Computed values

AlN, Os on the Al site (OsAl), spin-polarized, total moment 0 μB at charge state +1 and 1 μB at charge state 0
functional: HISS
ΔQ (+1/0): 1.45 amu^½ Å
largest atom displacement on changing charge state, +1/0: 0.14 Å

HN(CH3)2* → N(CH3)2* + H* on Al/Cu-terminated η2-CuAl(001) (axes b < c < a)
functional: RPBE//rev-vdW-DF2
activation barrier relative to the adsorbed reactant: 1.08 eV
Ea,app (from the gas-phase reactant): 0.41 eV

the aqueous equilibrium [Co(C2H8N2)(H2O)4]³⁺ ⇌ [Co(C2H8N2)(OH)(H2O)3]²⁺ + H⁺, ligand, in any protonation state: ethylenediamine
functional: PBE0-D3(BJ)/SMD//B3LYP-D4 with 12 explicit outer waters
remark: the same calculation in ωB97M-V/SMD missed its lab check; the method's mean absolute error on like measurements is 2.2 log units
dissociation constant (pKa, 25 °C): 3.4

HfZrO4 (Pc, No. 7), defect pair of W on the Hf site and a H interstitial (W_Hf–H_i), polar orthorhombic phase, Hf and Zr in alternate (001) planes, charge -2, spin 1/2, about C1 symmetry, nucleus: Zr with 7 O at 2.05 to 2.22 Å, 3.44 Å from the atom with the most spin
functional: HSE06
remark: hardly checked against measurements for such a metal; the isotropic part is numerically unsure by about 3 MHz; the isotropic part lacks core polarization
isotropic component of the ⁹¹Zr hyperfine tensor: -10.2 MHz

α-Al2O3 (R-3c), Os on Al's site, charge +1, spin 1, about C1 symmetry, nucleus: O with 3 Al at 1.88 to 2.07 Å and 1 Os at 2.00 Å, 2.0 Å from the atom with the most spin
functional: HSE06
remark: not fully relaxed
Np↑ − Np↓ in the atom's PAW sphere: 0.027 electrons

bare Ta(110), band of the skeletal bend at CH bonded to two C and Ru (the lower in wavenumber of 2 such; 2 modes per cell) at the reacting site after the step RuCp2 → Ru(C5H5)* + C5H5*, 1.2 nm² cell
functional: rev-vdW-DF2
remark: such values missed their lab check in r2SCAN+rVV10; the product may have lower forms
intensity-weighted band centre (harmonic): 561 cm⁻¹

amorphous In-Zn oxide (In:Zn = 1:5), O atom (bonded to 4 Zn at 1.96 to 2.12 Å), defect-free, quenched sample 6
functional: HSE06 on r²SCAN geometries
remark: such values missed their lab check; a learned potential made the glass
¹⁷O quadrupole coupling constant (C_Q): 3.79 MHz

Ge, defect pair of the vacancy and a H interstitial (V_Ge–H_i), at the measured lattice, charge -2, spin 1/2, about Cs symmetry, nucleus: Ge with 3 Ge at 2.47 to 2.54 Å and 1 H at 2.64 Å, with the most spin, mean of 2 alike
functional: r²SCAN on HSE06 geometries
remark: probably depends on the cell's size; sensitive to the k-mesh
∫(ρ↑ − ρ↓) dV over the atom's Voronoi cell: 0.144 electrons

[TaO(C2H4NO2)(OH)4]²⁻ anion in water, octahedral, singlet, ligand bound by 1 amine N; ligand, in any protonation state: glycinate
functional: B3LYP-D4/C-PCM with 12 explicit outer waters
mean Ta–N_amine distance: 2.446 Å
average Ta–O(oxo) bond length: 1.826 Å
mean bond length ⟨Ta–OH⟩: 2.017 Å
number of hydrogen bonds donated to outer-sphere water molecules: 2
no. of H-bonds accepted from outer H₂O: 10

RuTi (Pm-3m, No. 221), Rh on the Ru site (RhRu)
functional: r2SCAN
q_Bader(Rh): -1.49 e
Rh magnetic moment: 0 μB
trace of the relaxation volume tensor: 0.1 Å^3
nearest Rh–Ti separation: 2.68 Å
nearest Rh–Ru separation: 3.06 Å

Rh(111) (clean surface), C atom (in a molecule with no bond to the surface; bonded to 3 H and C; one of 4 alike) of intact adsorbed SiH3(NiPr2), at a coverage of 1.01/nm²
functional: r²SCAN ΔSCF on r²SCAN+rVV10 geometries
remark: its lab check passed, but had no case like this; at best metastable, as a reacted form is lower
C 1s binding energy (referenced to the Fermi level, calibrated to one measured line): 284.01 eV

W (Im-3m), Sb migration by the vacancy mechanism, on W's site, paired with a vacancy of W
functional: r2SCAN
remark: not checked against measurements
migration energy for three-dimensional diffusion: 2.55 eV
highest saddle-point energy for solute jumps, relative to the most stable solute–vacancy pair: 0.55 eV
binding energy of the solute–vacancy pair (positive values mean binding): 1.07 eV

Sb_Ga-doped α-Ga2O3 (R-3c) at 3.12% Ga-site occupancy (1.3×10^21 cm^-3), periodic dopants in charge state q = 0, undoped lattice parameters from r2SCAN, w/o SOC
functional: r2SCAN
remark: not checked against measurements
VBM shift upon doping, with host-core alignment: -0.016 eV
unfolded weight at the valence band edge Ev: 95 %
projection of the VBM state onto Sb: 0.5 %

amorphous Ga-Zn oxide (Ga:Zn = 1:1), Zn atom (bonded to 4 O; 3.40 Å from the defect) at an O vacancy (charge 0; the missing O was bonded to 2 Ga and 1 Zn; nearest metals Zn at 1.4 Å, Ga at 1.7 Å, Ga at 3.0 Å, Ga at 3.1 Å and Ga at 3.4 Å)
functional: LAK on r²SCAN geometries
remark: such values missed their lab check; a learned potential made the glass
⁶⁷Zn quadrupole coupling constant (C_Q): -20.2 MHz

α-quartz SiO2 (P3221, No. 154), defect pair of C on the O site and a vacancy on the O sublattice (CO–VO), spin-polarized, total moment 1 μB at charge state -1 and 0 μB at charge state -2
functional: HSE06 + one-dimensional multiphonon theory
remark: the repulsion is overstated; such values missed their lab check badly, and real capture can be far faster
direct non-radiative multiphonon capture cross-section for electrons at room temperature, defect initially in charge state -1: 2.3e-18 cm²
direct non-radiative multiphonon capture cross-section for electrons at 150 K, defect initially in charge state -1: 1.1e-19 cm²
direct non-radiative multiphonon capture cross-section for electrons at 450 K, defect initially in charge state -1: 8.9e-18 cm²
direct multiphonon electron capture coefficient at room temperature for the defect in charge state -1: 3.9e-11 cm³/s
local Arrhenius activation energy of the electron-capture cross-section σn at about 300 K, trap charge -1 before capture: 0.09 eV

amorphous In-Zn oxide (In:Zn = 1:2), Zn atom (bonded to 4 O at 1.92 to 2.09 Å), defect-free, quenched sample 6
functional: r2SCAN
remark: such values missed their lab check; a learned potential made the glass
⁶⁷Zn quadrupole coupling constant (C_Q): -24.0 MHz
asymmetry parameter η of the electric field gradient tensor: 0.79

gas-phase protonolysis TS for AlH(CH3)Cl + H2 → AlH2Cl + CH4, on the singlet potential energy surface
functional: ωB97X-D3(BJ)
imaginary frequency ν‡ (absolute value): 1464 cm⁻¹
bond length d_Al–H of the additional bond between the two reacting species: 1.65 Å
Mayer bond order for the additional inter-reactant Al-H bond: 0.32
net charge of the first reactant fragment from Hirshfeld population analysis: 0.00 e

gaseous P(OH)(OiPr)2, name: hydroxydiisopropoxyphosphine
functional: ωB97X-D3(BJ)
q_Hirshfeld(P): 0.28 e
Hirshfeld partial charge of the OH fragment: -0.09 e
least positive Hirshfeld charge on one isopropoxo ligand: -0.10 e
most positive Hirshfeld charge on one isopropoxo ligand: -0.09 e

SrF2(111), reaction Sr(PMe3)* + 2 F* → Sr vacancy + SrF2(PMe3)(g) at a top Sr atom (originally bonded to 7 F), 1.29 nm² cell
functional: RPBE//r²SCAN+rVV10
remark: not checked against measurements
energy cost of releasing the etch product from the surface into the gas phase: 4.56 eV

NbC (Fm-3m, No. 225), vacancy-assisted Hf migration, substitutional on the Nb site, paired with a Nb vacancy, chemical potentials limited by the elemental phases or spontaneous vacancy formation, competing compounds neglected
functional: r2SCAN
remark: this method missed its lab check; diffusion in real samples may be far faster
activation energy of diffusion with equilibrium vacancies, Nb-rich: 8.31 eV
activation energy of diffusion with equilibrium vacancies, C-rich: 8.25 eV

amorphous In-Ga oxide (In:Ga = 3:1), O atom (bonded to 4 In; to 3 In without the defect; 3.65 Å from the defect) at an O vacancy with one H 3.2 Å away (charge -1; as H on metal; the missing O was bonded to 4 In; the metals nearest to the vacant site are In at 1.8 Å, In at 1.8 Å, In at 2.4 Å, In at 3.8 Å and In at 3.8 Å)
functional: r2SCAN
remark: such values missed their lab check; a learned potential made the glass; metals trap two of the electrons, and in HSE06 such forms are almost never as stable as charge +1
¹⁷O quadrupole coupling constant (C_Q): -3.70 MHz
asymmetry parameter η of the electric field gradient tensor: 0.77

Cu(100) (clean surface), Si atom (in Cl5Si2; bonded to 3 Cl and Si) of reacted Si2Cl6 (split into Cl5Si2 (on Cu) and Cl (on Cu)), at a coverage of 0.99/nm²
functional: r²SCAN ΔSCF on r²SCAN+rVV10 geometries
remark: not checked against measurements; other products may be lower
Si 2p3/2 binding energy shift with respect to Si bound to 3 Cl and another Si in gaseous Si2Cl6 (adsorbate-free surface's work function added): -2.34 eV
silicon 2p3/2 binding energy shift excluding final-state relaxation (measured from Si with 3 Cl and one Si as bonded neighbours in Si2Cl6 vapour, aligned to the vacuum level by adding the adsorbate-free work function): -0.09 eV
screening contribution to the Si 2p3/2 binding energy shift with respect to Si bound to 3 Cl and Si in gaseous Si2Cl6 (adsorbate-free surface work function added): -2.25 eV

wurtzite GaN with Cr on 4.17% of the cation sites, stress-free, one quasi-random Ga46Cr2N48 cell, uniform polarization reversal through the layered hexagonal structure
functional: LDA
remark: not checked against measurements
activation barrier for ferroelectric switching: 445.3 meV per formula unit
energy difference between the reversed and initial states at fixed dopant positions: 0.0 meV per formula unit

InN, Mn on the In site (MnIn), Δμi = 0 for all elements, relative to the elemental phases
functional: rev-vdW-DF2 with HSE06 band edges
remark: an unsure finite-size correction; not checked against measurements
defect formation energy at mid-gap: -1.57 eV
favored charge state for the Fermi level at the gap center: 2 e

ZnTe (F-43m) with Al on 3.12% of the Zn sites (5.6×10²⁰ cm⁻³), periodic array of neutral dopants, at the undoped r2SCAN+rVV10 lattice, no spin-orbit coupling
functional: r2SCAN
remark: the same calculation in HSE06 missed its lab check; the sampled k-points may miss some valleys
optical bandgap increase of the undoped host with as many excess electrons in a homogeneous neutralizing background: 0.623 eV
optical effective mass for the same electron doping modelled by a uniform neutralising background instead of dopants: 0.251 m_0
unscreened plasma energy ħω_p of the undoped host at the same electron density in jellium: 1.75 eV

N dopant at the O site of amorphous Ga-Zn-O with cation ratio Ga:Zn = 5:1, EF = EC, with ½N2 and ½O2 as reference states
functional: HSE06
remark: a learned potential made the glass; not checked against measurements, and a related check on crystals missed; a single hole may be bound too weakly
σ of the defect formation energy E^f over all sampled sites for q = 0: 0.17 eV

Mo2C (Pbcn, No. 60), vacancy-assisted Bi migration, substituting for Mo, with an Mo vacancy partner, cell setting a < c < b
functional: r2SCAN
Bader charge on Bi in the most stable configuration: 0.14 e
μ(Bi) in the lowest-energy state: 0 μB
ΔV_rel (ground state): 3.1 Å^3
shortest Bi-Mo distance in the lowest-energy state: 2.70 Å
shortest Bi-C distance in the lowest-energy state: 2.76 Å

(001) surface of SnF4, reaction Sn* + 4 F* + 4 SiH4(g) → Sn vacancy + SnH4(g) + 4 SiH3F(g) at a top Sn atom (originally bonded to 6 F), lateral cell area of 1.65 nm²
functional: RPBE//r²SCAN+rVV10
remark: r2SCAN+rVV10 missed its lab check on which materials etch
overall reaction energy per atom removed: -1.23 eV

Ga7AlAs8 (F-43m, No. 216), Pt on the Al site (PtAl), ordered alloy
functional: r²SCAN with HSE06 band edges
remark: a charge may not be stable; a further charge may be stable
lowest stable defect charge state: -2 e

the gas-phase ion-pair formation e⁻ + Zr(NMe2)(OH) → Zr(OH)⁻ + NMe2⁺ (rearranged) + e⁻
functional: ωB97M-V//ωB97X-D3(BJ)
remark: not checked against measurements; a ground state's spin is unsure; spin-contaminated
thermochemical onset at 0 K: 8.99 eV

Cr_Mo + H adatom pair in a suspended 2H-MoSe2 monolayer
functional: rev-vdW-DF2
remark: the same atoms are lower as another defect; its spin or shape changed in this method; not checked against measurements
formation energy when neutral (from bcc Cr, H2 gas and bcc Mo): 1.96 eV

amorphous oxide of In and Zn in the atomic ratio 1:1, O atom (bonded to 3 In; 3.17 Å from the defect) at an O vacancy (charge 0; the missing O was bonded to 1 In and 2 Zn; nearest metals In at 1.2 Å, Zn at 1.8 Å, Zn at 1.8 Å, In at 3.4 Å and Zn at 3.5 Å)
functional: HSE06 on r²SCAN geometries
remark: such values missed their lab check; a learned potential made the glass
¹⁷O quadrupole coupling constant (C_Q): 5.68 MHz